DFT results

compound  space group  case  method  remark  E_f [eV]
BaAl2  No. 227  neutral carbon at an interstitial site, Al-rich limit, 24-atom supercell  LDA  doubtful: it includes the strain energy of another functional's geometry  1.0
GaAlO3  No. 148  neutral aluminum self-interstitial, 40-atom supercell, elemental reference states  revPBE+D3(BJ)  doubtful: it includes the strain energy of another functional's geometry  5.2
wurtzite carborundum  -  neutral fluorine at an interstitial site, Si-rich limit, 48-atom supercell  r2SCAN  -  2.2
BiSc2InN4  P4/mmm  neutral N vacancy (next to 2 In and 4 Sc), 32-atom cell, from the pure elements  PBEsol  -  2.5
InGa2As2Sb  No. 156  neutral antisite indium on the arsenic sublattice (next to 3 Ga and 1 In), 24-atom supercell, elemental reference states  MACE-MPA-0 (machine-learned potential)  -  1.2
K2SnO3  Pnma  neutral O vacancy (next to 1 Sn), 24-atom cell, from the pure elements  PBEsol  -  2.8
SnPtTe4  No. 10  neutral antisite platinum on the tin sublattice, 24-atom supercell, elemental reference states  PBE  doubtful: it includes the strain energy of another functional's geometry  -0.9
CaZnF4  No. 88  neutral fluorine vacancy, 24-atom supercell, elemental reference states  PBE  -  5.5
Hf2Zr3N5  C2/m  neutral N vacancy (site 3 of 3), 30-atom cell, from the pure elements  PET-OMAD-S (machine-learned potential)  -  3.2
ordered SrSe0.75S0.25  No. 221  neutral sulfur vacancy, 32-atom supercell, elemental reference states  PBEsol  doubtful: it includes the strain energy of another functional's geometry  4.7
cubic aluminum monophosphide  -  neutral antisite phosphorus on the aluminum sublattice, P-rich limit, 54-atom supercell  PET-OMat-S (machine-learned potential)  -  1.5
Zn6S5Se  No. 156  neutral zinc vacancy (site 6 of 6), 36-atom supercell, elemental reference states  PW91  doubtful: it includes the strain energy of another functional's geometry  3.8
ordered HfSnS1.5Se2.5  No. 6  neutral sulfur vacancy (site 3 of 3), 24-atom supercell, elemental reference states  PBE+D3(BJ)  doubtful  1.7
ordered HgSe0.25Te0.75  No. 160  neutral mercury self-interstitial, 32-atom supercell, elemental reference states  PBE  -  1.1
MgCu4Sn  No. 216  neutral tin vacancy, 24-atom supercell, elemental reference states  revTPSS  doubtful: it includes the strain energy of another functional's geometry  2.8
NaGaO2  R-3m  neutral O vacancy, 28-atom cell, from the pure elements  AM05  doubtful: it includes the strain energy of another functional's geometry  5.3
Fe6PtAu  No. 123  neutral iron vacancy (next to 8 Fe and 4 Pt), 32-atom supercell, elemental reference states  PBEsol  -  1.8
Ge3Si4  Cm  neutral Si vacancy (site 5 of 8), 42-atom cell, Si-rich  r2SCAN  doubtful: it includes the strain energy of another functional's geometry  3.5
La2TiMoN4  P-6m2  neutral Mo vacancy, 32-atom cell, from the pure elements  r2SCAN  doubtful: it includes the strain energy of another functional's geometry  4.9
ordered Mg0.5Cd0.5Te  No. 160  neutral antisite cadmium on the tellurium sublattice (next to 1 Cd and 3 Mg), -2% equibiaxial strain in (0001) ∥ cubic {111}, supercell size: 28 atoms, pure elemental reservoirs  AM05  doubtful: it includes the strain energy of another functional's geometry  3.8
LiSi2N3  No. 36  neutral silicon vacancy, 36-atom supercell, elemental reference states  r2SCAN  -  11.5
In4Sb3As  P-43m  neutral As-on-Sb antisite, 32-atom cell, from the pure elements  PBE  -  -0.2
ordered NaTa0.5Nb0.5O3  No. 148  neutral niobium vacancy, 40-atom supercell, elemental reference states  SevenNet-l3i5 (machine-learned potential)  -  16.6
B2NP  No. 160  neutral boron vacancy (next to 3 N and 1 P), 28-atom supercell, elemental reference states  LDA  -  0.8